Calculated properties

Q: What does harmonic transition-state theory on RPBE//rev-vdW-DF2 give for the reaction NH2N* → NH2* + N* on Mo(321)?
A: The log10 of the forward rate constant in s⁻¹ (200 °C) is 7.4, the log10 of the forward rate constant in s⁻¹ (300 °C) is 8.5, the log10 of the forward rate constant in s⁻¹ (400 °C) is 9.3 and the log10 of the backward rate constant in s⁻¹ (300 °C, per site at unit coverages) is -13.7.

Q: What does HSE06-D3(BJ)//r²SCAN+rVV10 give for the reaction C4H7O2* + H* → nPrCOOH at a full inhibitor layer of butanoic acid (bound by nPrCOOH + OH* → C4H7O2* + H2O; 0.7 per nm²) on methylated a-SiO2 (SiOCH model) with 2.8 Si-CH3 and 1.4 OH per nm² (1.45 nm² cell) (remark: r2SCAN+rVV10 missed its lab check on layers' densities and losses; one patch of a glass that a learned potential made; the products lie above the transition state; the saddle may be that of another motion; the slab may have a lower form)?
A: The activation barrier is 0.62 eV.

Q: What does r²SCAN+rVV10 give for the reaction O-H* + HfCl4 → O-HfCl3* + HCl at a full inhibitor layer of acetylacetone (enol) (bound by Hacac + OH* → C5H7O2* + H2O; 3.6 per nm²) on amorphous Al2O3 with 7.2 OH per nm² (1.11 nm² cell) (remark: one patch of a glass that a learned potential made; the slab has a lower form)?
A: The reacting H-Cl distance at the transition state is 1.32 Å, the reacting Hf-O distance at the transition state is 2.09 Å, the reacting O-H distance at the transition state is 1.79 Å and the reacting Hf-Cl distance at the transition state is 2.99 Å.

Task: estimate the B2GP-PLYP-D3(BJ)//ωB97X-D3(BJ) result for the gas-phase dissociative ionization e⁻ + BH(OMe) → BH + OCH3⁺ (rearranged) + 2 e⁻ (remark: not checked against measurements).
Answer: thermochemical threshold energy at 0 K 12.38 eV

Task: estimate the rev-vdW-DF2//r²SCAN+rVV10 result for methoxo(methyl)bis(methylcyclopentadienyl)hafnium adsorbed on a full inhibitor layer of butylphosphonic acid (bound by BuPO3H2 + OH* → PC4H10O3* + H2O; 3.3 per nm²), less one molecule per cell, on amorphous HfO2 with 6.7 OH per nm² (1.19 nm² cell) (remark: not checked against measurements; one patch of a glass that a learned potential made).
Answer: molecular adsorption energy (negative if bound) -1.04 eV

Q: What does r²SCAN give for the L12 Al3Sc(111) / 4 atomic planes of bcc Ta(110) / L12 Al3Sc(111) junction (listed from the bottom up, matched at 4:15:4 surface cells, strained by up to 4%, each crystal's close-packed rows turned from the last one's by 22° then 22°, the two leads aligned) (remark: an idealized interface)?
A: The interlayer spacing (between the Ta and the upper Al3Sc) is 2.40 Å, the shortest Ta-Al distance (between the Ta and the upper Al3Sc) is 2.62 Å and the shortest Ta-Sc distance (between the Ta and the upper Al3Sc) is 2.73 Å.

Task: estimate the ωB97M(2)//PBE0-D3(BJ) result for the gas-phase reaction GeH3(NiPr2) → GeH4 + iPrN=CMe2 (remark: not checked against measurements).
Answer: reaction enthalpy at 298 K 57.4 kJ/mol

Q: What does transition-state theory on r²SCAN+rVV10 give for a single Ti adatom on H/Ru(0001) (θ_H = 1 ML in fcc hollows) (remark: this method missed its lab check on barriers; it has partly or wholly broken a bond of the surface)?
A: The rate per path of hopping in the easiest direction (25 °C) is 710 s⁻¹, the rate per path of hopping in the easiest direction (100 °C) is 65000 s⁻¹, the rate per path of hopping in the easiest direction (250 °C) is 1.1e+07 s⁻¹ and the rate per path of hopping in the easiest direction (400 °C) is 2e+08 s⁻¹.